DFT results

Crystal  Symmetry  Method  V/N [Å3/atom]
Ga₂Al₂N₃As  Pm, monoclinic  LDA  13.1